Na2UF6 (space group P-3) was studied in r2SCAN+U, where its heat of formation equals -3.6 eV atom⁻¹.

double perovskite Ba$_{2}$MnMoO$_{6}$ was studied in GGA-PBE, where its heat of formation equals -2.4 eV atom⁻¹.

Within a learned potential, which relaxed it where DFT didn't, Co2Be3Si (space group C2) is found to have a relaxed volume (MLIP only) of 9.06 Å^3/atom, a MLIP formation energy of the MLIP-relaxed structure of -0.367 eV atom⁻¹ and an energy above hull (E$_{hull}$) from relaxation with only a machine learning interatomic potential of 11 meV atom⁻¹.

Within PBEsol, quasi-harmonic to first order, orthorhombic GdCrB$_{4}$ (space group Cmmm) is found to have an average linear thermal expansion coefficient at room temperature (PBEsol) of 5.4 ppm/K, an average α$_{L}$ (PBEsol, 300–1000 K) of 7.2 ppm/K, an average Grüneisen parameter at room temperature (PBEsol) of 1.25 and a (∂P/∂T)_V at room temperature from PBEsol of 3.43 MPa/K.

hexagonal Be$_{2}$ZrN$_{2}$ (space group P6$_{3}$/mmc) was studied in r²SCAN, where its calculated electronic band gap equals 0.8 eV.

Within r²SCAN, cubic Fe$_{4}$Co$_{3}$Ir (space group Im$\bar{3}$m) is found to have a largest atom-resolved magnetic moment of 3.20 μB, a magnetisation μ$_{0M}$ of 2.27 T, an absolute value of the spin polarization at E$_{F}$ of 35 % and a ferromagnetic stabilization energy relative to the lowest competing magnetic order of 170 meV per magnetic atom.

Within r2SCAN+rVV10, tetragonal Hg$_{2}$TeSe (space group P$\bar{4}$m2) is found to have a D$_{calc}$ of 7.93 g/cm^3, an energy above the lowest-energy combination of other phases of 24 meV atom⁻¹, a cohesion energy of 1.86 eV atom⁻¹ and a DOS(E$_{F}$) of 0.007 per eV per atom.

Within GW (G0W0 from HSE06), CsBaPoF (space group P4/nmm) (start: HSE06) is found to have a calculated electronic band gap of 2.6 eV.